Relaxed structures from a DFT study of interstitial N near the interface of SiO2 on Si3N4

They can include metastable forms and reference structures, such as a clean host or a free molecule. Learned potentials proposed many of the starting structures, and made any amorphous part.

A periodic cell (H11N82O75Si97, charge -1), relaxed in HSE06:
265
Lattice="11.3 0 0 0 11.3 0 0.0291 0.0511 25.4063" pbc="T T T"
O 6.318 10.158 0.113
Si 6.878 8.637 0.232
N 1.818 6.5 0.328
Si 3.23 9.739 0.278
O 10.497 10.61 0.313
O 9.015 5.933 0.362
N 10.733 7.89 0.414
Si 9.651 2.282 0.685
O 5.005 5.939 0.784
N 4.206 8.383 0.793
N 1.687 9.283 0.844
O 11.097 2.99 0.923
N 3.793 11.16 1.04
Si 1.159 2.057 1.051
Si 6.142 4.824 1.085
N 8.317 3.126 1.275
Si 3.497 3.86 1.309
Si 5.523 10.931 1.253
Si 10.025 6.652 1.405
N 6.285 1.06 1.585
O 2.568 2.573 1.655
N 5.105 3.536 1.706
N 9.277 0.902 1.817
N 6.641 7.983 1.816
Si 10.63 11.153 1.871
N 11.235 5.558 1.974
Si 1.556 6.175 1.957
Si 7.787 1.626 2.052
N 0.673 0.917 2.193
N 2.734 4.993 2.316
N 7.129 5.31 2.426
Si 5.046 8.437 2.359
Si 1.319 9.209 2.546
Si 5.53 2.173 2.694
Si 8.06 3.922 2.79
N 10.999 9.791 2.832
N 5.212 10.08 2.765
Si 3.757 11.038 2.835
N 9.17 7.15 2.89
H 10.281 9.082 2.934
Si 7.415 6.953 2.952
N 1.518 7.57 3.075
N 7.09 2.569 3.382
Si 11.013 4.672 3.422
H 3.639 6.92 3.46
N 2.381 10.217 3.456
N 4.306 1.276 3.562
N 0.886 3.452 3.702
N 9.527 3.916 3.694
N 4.427 7.511 3.672
Si 0.694 1.722 3.807
Si 2.398 4.248 3.818
H 9.707 1.856 4.133
N 10.475 1.294 4.457
Si 9.693 6.788 4.54
N 11.19 6.044 4.612
N 6.842 7.397 4.569
N 2.425 5.652 4.726
Si 1.387 6.93 4.737
N 1.948 1.145 4.84
N 3.473 3.517 4.923
Si 3.509 1.849 5.026
H 7.537 2.567 5.094
N 8.511 5.618 5.133
Si 1.883 10.719 5.06
Si 5.253 7.233 5.153
Si 9.165 4.108 5.427
N 0.347 10.425 5.706
Si 10.323 0.342 5.821
N 8.19 2.809 5.849
N 9.28 7.853 5.84
Si 3.35 4.958 5.93
Si 7.811 6.901 5.92
N 4.878 5.694 5.982
N 3.055 10.105 6.153
H 5.609 10.696 6.17
N 1.905 7.638 6.253
N 8.932 10.734 6.268
H 11.052 4.945 6.372
N 5.073 8.291 6.545
N 4.142 1.467 6.566
N 10.336 4.279 6.626
Si 4.343 11.05 6.808
Si 3.373 8.525 6.857
Si 9.296 9.146 6.915
N 10.786 0.857 7.35
Si 7.55 2.634 7.392
N 2.392 5.032 7.383
Si 5.798 5.296 7.395
N 7.008 6.583 7.378
Si 0.387 10.656 7.429
N 6.075 3.586 7.494
N 6.836 1.056 7.553
N 7.65 9.216 7.683
Si 7.892 10.965 7.66
Si 1.913 6.676 7.756
Si 4.77 2.432 7.91
Si 6.319 8.152 7.855
N 10.76 9.298 7.979
Si 10.376 3.762 8.234
N 1.616 0.193 8.329
N 0.7 3.084 8.345
N 3.229 7.59 8.338
N 4.209 10.409 8.416
N 8.93 2.807 8.457
N 5.863 1.308 8.645
Si 0.474 1.446 8.604
Si 2.154 3.901 8.684
N 4.94 5.483 8.845
N 0.63 6.89 8.905
N 3.485 2.864 9.008
N 8.614 11.276 9.155
Si 0.279 8.539 9.28
Si 2.741 10.748 9.354
Si 5.135 0.062 9.528
Si 4.351 6.94 9.474
N 5.67 8.059 9.495
Si 9.199 1.542 9.591
H 5.275 4.846 9.554
N 10.333 4.799 9.587
N 1.753 9.426 9.868
N 10.805 1.206 10.002
N 1.871 4.834 10.123
H 9.458 4.853 10.083
Si 0.361 5.68 10.183
N 3.744 0.52 10.396
N 6.325 10.538 10.358
Si 3.175 2.149 10.699
Si 7.838 11.246 10.657
N 10.911 8.636 10.858
Si 5.878 9.001 10.915
N 8.201 1.647 10.985
H 8.82 6.969 11.037
N 3.938 6.458 11.078
N 1.662 1.965 11.219
Si 3.027 4.974 11.371
Si 0.352 1.057 11.478
Si 1.144 9.242 11.455
N 3.836 3.471 11.722
Si 10.002 7.486 11.742
N 11.219 6.211 11.805
O 7.06 8.676 11.995
N 4.483 9.086 11.965
N 0.849 10.735 12.201
N 8.567 10.812 12.189
Si 3.746 7.586 12.356
N 2.03 8.026 12.418
Si 8.859 1.222 12.5
N 10.5 1.647 12.687
O 2.279 5.421 12.769
Si 1.171 6.598 12.916
Si 7.386 9.94 13.013
O 5.65 4.682 13.058
N 6.015 11.04 13.083
Si 4.506 3.525 13.317
N 9.617 8.13 13.294
Si 4.55 10.197 13.33
H 10.21 8.926 13.504
O 3.177 11.027 13.529
O 7.881 1.668 13.727
Si 1.58 10.779 13.73
O 5.262 2.187 13.757
N 4.632 7.004 13.814
O 7.449 6.733 13.931
Si 6.391 1.111 14.035
Si 6.006 5.945 13.987
Si 11.283 1.95 14.143
O 1.046 3.159 14.237
O 0.803 6.864 14.49
Si 8.417 7.932 14.502
O 0.845 0.637 14.554
O 3.511 3.772 14.636
O 1.303 9.469 14.641
N 7.565 9.43 14.657
N 4.827 9.521 14.923
O 10.182 2.214 15.278
Si 4.459 7.908 15.269
Si 2.155 3.312 15.415
O 6.204 5.189 15.417
Si 1.435 8.062 15.405
O 6.348 0.483 15.541
Si 6.267 10.145 15.65
O 2.958 7.708 15.793
O 9.111 7.745 15.952
O 2.355 1.883 16.227
O 5.521 7.404 16.414
O 1.473 4.366 16.501
Si 6.279 6.012 16.79
Si 10.216 1.981 16.856
O 10.413 5.747 16.869
O 0.755 8.245 16.86
O 8.733 1.514 17.216
O 0.06 0.936 17.283
Si 1.667 0.887 17.35
Si 9.262 6.808 17.253
O 6.164 9.924 17.274
Si 0.158 4.654 17.437
O 7.761 6.192 17.421
O 1.957 10.564 17.456
O 10.569 3.331 17.641
O 5.437 5.141 17.818
Si 1.201 9.244 18.067
O 4.681 2.773 18.382
Si 7.948 1.778 18.582
O 7.261 3.244 18.608
Si 5.829 10.748 18.63
O 2.258 1.548 18.713
O 9.662 7.539 18.66
O 11.102 9.715 18.743
O 4.371 0.138 18.77
O 6.813 0.691 18.753
Si 5.785 3.896 18.761
O 0.555 5.134 18.915
Si 3.816 1.622 19.123
O 2.083 8.379 19.157
Si 9.98 8.868 19.543
O 9.021 1.511 19.75
O 8.565 9.604 19.784
O 6.032 9.831 19.959
O 5.729 4.585 20.216
O 3.84 6.564 20.207
Si 0.723 4.984 20.506
Si 2.503 7.471 20.452
O 3.896 2.104 20.664
O 1.817 3.812 20.715
O 1.322 6.444 20.933
Si 7.373 9.845 20.868
Si 4.83 5.607 21.087
O 10.604 8.762 21.051
Si 8.957 0.995 21.275
O 10.643 4.56 21.303
Si 3.113 3.244 21.495
O 7.664 11.318 21.532
O 10.239 0.078 21.622
O 2.874 8.473 21.683
O 3.961 4.548 21.959
O 5.794 6.526 21.977
O 7.281 8.699 22.007
O 8.955 2.411 22.069
Si 10.843 9.971 22.132
O 1.121 10.276 22.355
Si 10.038 3.56 22.47
O 2.651 2.464 22.806
Si 6.816 7.395 22.869
Si 2.191 9.212 22.936
O 11.286 2.695 22.994
O 8.097 6.482 23.269
O 10.139 9.475 23.492
Si 1.407 2.954 23.677
O 9.339 4.339 23.708
O 1.455 4.631 23.745
O 1.279 8.151 23.763
O 3.689 6.557 23.992
O 3.229 9.824 24.031
Si 8.342 5.379 24.443
N 6.123 7.79 24.384
Si 2.55 5.52 24.568
H 9.56 1.839 24.723
O 1.502 1.899 24.901
O 6.931 4.787 25.02
Si 4.714 7.177 25.125
Si 9.966 9.287 25.081
O 3.367 4.254 25.165
O 8.451 8.895 25.341
Si 1.085 8.007 25.357

A periodic cell (H11N82O75Si97, charge -1), relaxed in HSE06:
265
Lattice="11.3 0 0 0 11.3 0 0.0291 0.0511 25.4063" pbc="T T T"
O 6.317 10.174 0.09
Si 6.868 8.652 0.23
O 9.01 5.939 0.336
N 1.833 6.534 0.342
Si 3.218 9.76 0.286
O 10.492 10.612 0.322
N 10.727 7.9 0.402
Si 9.661 2.281 0.679
O 4.995 5.963 0.78
N 4.207 8.415 0.803
O 11.1 2.994 0.933
N 1.681 9.302 0.862
N 3.785 11.19 1.023
Si 1.165 2.063 1.052
Si 6.129 4.845 1.066
N 8.316 3.128 1.234
Si 5.518 10.963 1.218
Si 3.482 3.886 1.317
Si 10.027 6.649 1.379
N 6.281 1.093 1.533
O 2.575 2.582 1.635
N 5.098 3.564 1.689
N 9.284 0.912 1.82
N 6.637 8.001 1.818
N 11.24 5.549 1.915
Si 10.638 11.159 1.879
Si 7.786 1.633 2.022
Si 1.554 6.201 1.972
N 0.691 0.915 2.189
N 2.725 5.012 2.329
N 7.135 5.316 2.394
Si 5.058 8.482 2.374
Si 1.322 9.217 2.573
Si 5.534 2.2 2.656
N 5.232 10.134 2.737
Si 8.06 3.924 2.752
Si 3.765 11.074 2.818
Si 7.419 6.954 2.935
N 9.17 7.15 2.859
H 10.289 9.091 2.947
N 11.002 9.806 2.851
N 1.489 7.577 3.098
Si 11.014 4.633 3.347
N 7.09 2.577 3.352
N 4.309 1.324 3.534
N 2.413 10.225 3.456
N 9.534 3.874 3.636
H 3.476 7.309 3.602
N 0.912 3.446 3.688
N 4.435 7.602 3.715
Si 0.744 1.714 3.809
Si 2.394 4.305 3.848
H 9.745 1.802 4.113
N 10.527 1.274 4.46
N 11.157 5.958 4.524
Si 9.698 6.753 4.494
N 6.862 7.384 4.555
N 2.419 5.71 4.754
Si 1.286 6.92 4.798
N 2.001 1.149 4.85
Si 3.532 1.913 5.001
H 7.577 2.542 5.049
N 3.471 3.577 4.95
N 8.505 5.587 5.081
Si 1.993 10.7 5.092
Si 5.277 7.28 5.174
Si 9.195 4.091 5.366
H 5.694 10.869 5.528
N 0.449 10.438 5.743
Si 10.399 0.311 5.813
N 8.229 2.789 5.806
N 9.325 7.81 5.829
Si 3.358 5.034 5.95
Si 7.844 6.871 5.898
N 4.901 5.745 6.001
N 3.229 10.16 6.14
H 11.069 4.951 6.309
N 1.498 7.663 6.263
N 9.016 10.689 6.265
N 4.261 1.54 6.509
Si 4.643 11.162 6.507
N 10.365 4.274 6.572
N 5.301 8.316 6.582
Si 9.396 9.102 6.918
Si 7.587 2.626 7.341
Si 3.889 8.989 7.279
N 10.815 0.849 7.35
N 2.442 5.154 7.431
Si 5.844 5.315 7.383
N 7.112 6.543 7.399
N 6.879 1.022 7.479
N 6.131 3.606 7.484
Si 0.466 10.659 7.455
Si 1.914 6.868 7.668
Si 7.988 10.944 7.658
N 7.817 9.187 7.77
Si 4.847 2.448 7.888
Si 6.487 8.132 7.896
N 10.818 9.328 8.033
N 4.739 10.334 8.043
Si 10.402 3.801 8.185
N 0.73 3.117 8.324
N 3.286 7.739 8.326
N 1.651 0.231 8.385
N 8.948 2.844 8.434
N 5.964 1.325 8.626
Si 0.473 1.484 8.569
Si 2.182 3.966 8.646
N 4.965 5.505 8.827
N 3.527 2.901 8.982
N 0.781 6.981 9.029
N 8.633 0.048 9.171
Si 5.24 11.265 9.343
Si 4.37 6.962 9.449
Si 0.303 8.593 9.354
N 10.366 4.87 9.514
N 5.737 8.033 9.523
Si 9.182 1.618 9.604
H 5.346 4.915 9.555
H 9.447 5.127 9.842
Si 2.337 11.177 9.901
N 10.806 1.316 10.023
N 1.7 9.585 10.051
N 3.933 0.505 10.249
N 1.83 4.738 10.167
Si 0.395 5.714 10.175
N 6.361 10.524 10.36
Si 3.309 2.112 10.589
Si 7.841 11.278 10.661
N 1.834 1.298 10.935
N 10.866 8.606 10.912
Si 5.908 8.998 10.927
N 8.203 1.689 11.013
N 3.903 6.442 11.05
H 8.802 6.892 11.081
Si 3.003 4.957 11.368
Si 0.267 0.934 11.494
Si 1.064 9.194 11.579
N 3.704 3.379 11.758
N 11.223 6.175 11.829
Si 9.982 7.427 11.777
O 7.076 8.678 12.022
N 4.488 9.065 11.961
N 8.563 10.844 12.208
Si 3.735 7.571 12.342
N 0.682 10.665 12.349
Si 8.85 1.249 12.521
N 2.015 7.994 12.468
N 10.527 1.664 12.706
O 2.289 5.39 12.785
Si 1.165 6.554 12.949
O 5.565 4.659 13.022
Si 7.384 9.949 13.025
N 5.997 11.033 13.093
Si 4.456 3.485 13.336
N 9.594 8.083 13.323
Si 4.532 10.176 13.324
H 10.179 8.888 13.523
O 3.122 10.977 13.493
O 7.873 1.673 13.756
O 5.245 2.166 13.763
N 4.611 6.984 13.799
Si 1.536 10.732 13.812
O 7.41 6.704 13.924
Si 6.381 1.097 14.05
Si 5.968 5.911 13.966
Si 11.285 1.925 14.19
O 1.09 3.097 14.212
O 0.801 6.812 14.526
Si 8.374 7.904 14.51
O 0.822 0.607 14.632
O 3.502 3.748 14.669
O 1.31 9.421 14.716
N 7.543 9.418 14.665
N 4.797 9.504 14.92
O 10.193 2.253 15.307
Si 4.452 7.882 15.259
Si 2.146 3.283 15.443
O 6.172 5.136 15.386
Si 1.439 7.998 15.453
O 6.328 0.466 15.551
Si 6.239 10.125 15.657
O 2.967 7.649 15.818
O 9.056 7.717 15.967
O 2.339 1.863 16.262
O 5.542 7.374 16.373
O 1.43 4.339 16.493
Si 6.261 5.963 16.763
Si 10.196 1.989 16.888
O 10.389 5.73 16.872
O 0.76 8.185 16.903
O 8.703 1.525 17.201
O 0.03 0.933 17.308
Si 9.225 6.776 17.263
O 6.115 9.9 17.276
Si 1.637 0.868 17.386
O 7.737 6.123 17.409
Si 0.136 4.649 17.456
O 1.919 10.546 17.47
O 10.549 3.328 17.689
O 5.39 5.113 17.781
Si 1.178 9.22 18.092
O 4.636 2.764 18.387
Si 7.911 1.77 18.571
O 7.217 3.232 18.593
Si 5.795 10.735 18.633
O 6.785 0.675 18.724
O 2.224 1.527 18.747
O 9.613 7.513 18.668
O 11.063 9.684 18.735
O 4.34 0.13 18.777
Si 5.745 3.888 18.753
O 0.563 5.15 18.915
Si 3.787 1.611 19.145
O 2.071 8.388 19.186
Si 9.942 8.846 19.548
O 8.991 1.504 19.73
O 8.532 9.593 19.774
O 6.005 9.829 19.964
O 5.711 4.601 20.194
O 3.827 6.568 20.208
Si 0.722 4.989 20.511
Si 2.496 7.475 20.477
O 3.886 2.099 20.68
O 1.822 3.82 20.709
O 1.312 6.448 20.947
Si 7.351 9.847 20.87
Si 4.823 5.616 21.086
O 10.572 8.75 21.051
Si 8.947 0.993 21.26
O 10.634 4.561 21.285
Si 3.109 3.252 21.506
O 7.648 11.324 21.518
O 10.227 0.07 21.589
O 2.875 8.474 21.701
O 8.956 2.409 22.046
O 3.966 4.551 21.959
O 5.788 6.536 21.968
O 7.265 8.708 22.01
Si 10.828 9.969 22.125
O 1.109 10.27 22.329
Si 10.031 3.564 22.459
O 2.644 2.484 22.817
Si 6.802 7.403 22.874
Si 2.179 9.223 22.945
O 11.286 2.713 22.982
O 8.087 6.49 23.254
O 10.125 9.498 23.49
Si 1.397 2.977 23.686
O 9.318 4.341 23.683
O 1.444 4.655 23.749
O 1.264 8.172 23.773
O 3.679 6.58 23.99
O 3.212 9.845 24.036
Si 8.328 5.384 24.428
N 6.11 7.802 24.383
Si 2.539 5.547 24.578
H 9.596 1.828 24.718
O 1.483 1.908 24.894
O 6.912 4.802 24.997
Si 4.697 7.203 25.131
Si 9.957 9.296 25.081
O 3.352 4.28 25.171
O 8.441 8.899 25.332
Si 1.083 8.029 25.371

A periodic cell (H11N82O75Si97, charge -3), relaxed in HSE06:
265
Lattice="11.3 0 0 0 11.3 0 0.0291 0.0511 25.4063" pbc="T T T"
O 6.349 10.151 0.12
Si 6.906 8.63 0.25
N 1.855 6.5 0.35
Si 3.264 9.741 0.305
O 10.532 10.599 0.321
O 9.053 5.936 0.351
N 10.765 7.881 0.415
Si 9.694 2.277 0.693
O 5.033 5.929 0.783
N 4.24 8.382 0.805
O 11.147 2.977 0.917
N 1.723 9.283 0.868
Si 1.205 2.039 1.061
Si 6.174 4.818 1.096
N 3.831 11.159 1.062
N 8.366 3.133 1.268
Si 3.531 3.851 1.324
Si 5.56 10.928 1.268
Si 10.056 6.646 1.417
N 6.32 1.061 1.578
O 2.618 2.551 1.646
N 5.14 3.53 1.709
N 9.312 0.897 1.801
N 6.671 7.968 1.822
Si 10.668 11.152 1.889
Si 7.823 1.632 2.046
N 11.264 5.543 1.975
Si 1.584 6.164 1.981
N 0.726 0.895 2.192
N 2.758 4.974 2.326
N 7.169 5.309 2.417
Si 5.085 8.433 2.384
Si 1.367 9.211 2.584
Si 5.569 2.165 2.714
Si 8.103 3.924 2.8
N 11.04 9.786 2.835
N 5.262 10.077 2.771
N 9.204 7.171 2.875
Si 3.811 11.044 2.878
Si 7.448 6.945 2.982
H 10.324 9.082 2.976
N 1.546 7.562 3.086
N 7.129 2.571 3.359
Si 11.047 4.651 3.436
H 3.647 6.939 3.479
N 2.447 10.202 3.49
N 4.361 1.277 3.601
N 0.924 3.427 3.7
N 9.564 3.905 3.698
N 4.452 7.508 3.681
Si 0.756 1.695 3.834
Si 2.433 4.228 3.843
H 9.788 1.912 4.217
N 10.521 1.251 4.428
Si 9.719 6.78 4.529
N 11.214 6.026 4.599
N 6.854 7.437 4.574
N 2.452 5.64 4.731
Si 1.409 6.912 4.756
N 2.019 1.133 4.858
N 3.499 3.508 4.949
N 8.479 5.643 5.016
Si 3.582 1.844 5.124
H 7.595 2.547 5.071
Si 1.963 10.709 5.117
Si 5.27 7.231 5.18
Si 9.136 4.161 5.436
N 0.418 10.389 5.69
Si 10.36 0.254 5.769
N 8.172 2.896 5.831
Si 7.833 6.9 5.918
N 9.344 7.772 5.87
Si 3.368 4.947 5.96
N 4.887 5.696 5.986
H 5.536 10.631 6.013
N 3.088 10.111 6.245
N 9.034 10.586 6.167
N 1.915 7.63 6.255
H 10.925 5.132 6.484
N 5.082 8.277 6.567
N 4.168 1.48 6.671
N 10.233 4.428 6.681
Si 3.385 8.52 6.869
Si 9.334 9.09 6.922
Si 4.447 11.083 6.864
N 6.922 0.905 7.048
N 10.776 0.816 7.296
Si 7.449 2.456 7.315
N 2.366 5.028 7.385
Si 5.822 5.235 7.389
N 7.023 6.545 7.361
Si 0.403 10.636 7.421
N 6.042 3.545 7.453
Si 7.883 10.97 7.477
N 7.682 9.168 7.622
Si 1.91 6.667 7.765
Si 6.353 8.13 7.849
N 10.787 9.273 7.971
Si 4.796 2.436 8.13
Si 10.253 3.773 8.242
N 1.585 0.193 8.348
N 0.582 3.101 8.32
N 3.229 7.58 8.346
N 8.869 2.761 8.407
N 4.268 10.56 8.493
Si 0.42 1.445 8.554
Si 2.044 3.895 8.678
N 4.957 5.46 8.841
N 0.6 6.868 8.888
N 3.313 2.854 9.024
N 8.529 11.27 9.061
N 5.67 1.732 9.341
Si 0.286 8.523 9.269
Si 2.737 10.755 9.362
Si 9.152 1.507 9.522
H 5.267 4.804 9.548
Si 4.364 6.915 9.463
N 5.676 8.046 9.487
N 10.231 4.829 9.601
Si 5.062 0.275 9.705
N 1.751 9.396 9.846
N 10.769 1.182 9.964
N 1.793 4.844 10.124
H 9.447 4.698 10.221
Si 0.289 5.676 10.174
N 6.241 10.582 10.421
N 3.555 0.443 10.556
Si 7.77 11.262 10.573
Si 3.09 2.134 10.698
N 10.899 8.637 10.842
N 8.202 1.634 10.946
Si 5.833 9.027 10.884
H 8.781 7.005 11.021
N 3.902 6.445 11.064
N 1.578 2.075 11.312
Si 0.311 1.088 11.445
Si 2.968 4.962 11.353
Si 1.13 9.253 11.429
N 3.787 3.48 11.725
Si 9.971 7.506 11.719
N 11.165 6.217 11.807
O 6.997 8.663 11.99
N 4.443 9.075 11.963
N 8.522 10.798 12.134
N 0.82 10.743 12.179
Si 3.71 7.576 12.335
Si 8.821 1.193 12.449
N 1.997 8.032 12.424
N 10.453 1.632 12.674
O 2.237 5.435 12.762
Si 1.128 6.607 12.9
Si 7.34 9.95 12.963
O 5.645 4.68 13.056
N 5.967 11.04 13.104
Si 4.479 3.533 13.285
N 9.599 8.153 13.278
Si 4.506 10.193 13.311
H 10.144 8.993 13.44
O 3.139 11.014 13.568
O 7.852 1.653 13.693
Si 1.537 10.787 13.706
O 5.232 2.205 13.774
N 4.61 6.996 13.812
O 7.434 6.74 13.938
Si 6.361 1.12 14.017
Si 5.988 5.95 13.971
Si 11.254 1.952 14.105
O 0.998 3.178 14.244
O 0.821 0.651 14.546
O 0.765 6.866 14.487
Si 8.397 7.96 14.474
O 3.487 3.792 14.626
O 1.238 9.487 14.643
N 7.545 9.45 14.627
N 4.804 9.52 14.921
O 10.16 2.21 15.263
Si 4.434 7.91 15.254
Si 2.132 3.328 15.387
O 6.194 5.2 15.413
Si 1.401 8.073 15.378
O 6.328 0.503 15.539
Si 6.249 10.162 15.609
O 2.926 7.724 15.772
O 9.091 7.769 15.938
O 2.345 1.902 16.215
O 5.473 7.404 16.428
O 1.458 4.377 16.497
Si 10.213 1.985 16.832
Si 6.261 6.028 16.778
O 10.39 5.76 16.866
O 0.747 8.248 16.859
O 8.738 1.504 17.22
Si 9.243 6.832 17.232
Si 1.667 0.898 17.326
O 0.06 0.952 17.286
O 6.172 9.934 17.251
Si 0.139 4.663 17.419
O 7.742 6.221 17.419
O 1.956 10.574 17.447
O 10.548 3.341 17.623
O 5.445 5.14 17.817
Si 1.208 9.248 18.052
O 4.7 2.771 18.381
Si 7.959 1.774 18.583
O 7.277 3.244 18.617
O 9.655 7.556 18.647
Si 5.842 10.746 18.608
O 2.271 1.548 18.695
O 11.116 9.722 18.749
O 4.383 0.136 18.766
O 6.82 0.693 18.763
Si 5.801 3.899 18.756
O 0.538 5.136 18.905
Si 3.825 1.62 19.109
O 2.095 8.391 19.154
Si 9.99 8.873 19.539
O 9.031 1.506 19.754
O 8.581 9.617 19.787
O 6.047 9.83 19.944
O 5.744 4.591 20.212
O 3.854 6.576 20.206
Si 2.513 7.482 20.449
Si 0.729 4.987 20.49
O 3.898 2.105 20.652
O 1.83 3.819 20.694
O 1.332 6.447 20.915
Si 7.381 9.846 20.864
O 10.613 8.756 21.049
Si 4.845 5.615 21.083
Si 8.975 0.988 21.278
O 10.658 4.557 21.298
Si 3.12 3.249 21.483
O 7.675 11.318 21.535
O 10.253 0.066 21.623
O 2.882 8.473 21.69
O 3.971 4.552 21.944
O 5.809 6.529 21.976
O 7.289 8.696 21.999
O 8.984 2.404 22.071
Si 10.859 9.959 22.14
O 1.138 10.265 22.359
Si 10.063 3.559 22.475
O 2.665 2.473 22.794
Si 6.832 7.395 22.878
O 11.318 2.705 22.994
Si 2.212 9.21 22.958
O 8.114 6.478 23.262
O 10.16 9.466 23.499
Si 1.435 2.96 23.693
O 9.357 4.344 23.696
O 1.485 4.637 23.755
O 1.308 8.151 23.785
O 3.716 6.555 24.002
O 3.251 9.829 24.046
N 6.146 7.79 24.388
Si 8.365 5.38 24.45
Si 2.579 5.521 24.593
H 9.607 1.849 24.723
O 1.541 1.893 24.898
O 6.954 4.787 25.016
Si 4.74 7.177 25.141
Si 9.997 9.278 25.097
O 3.392 4.247 25.174
O 8.476 8.885 25.333
Si 1.121 8.009 25.387
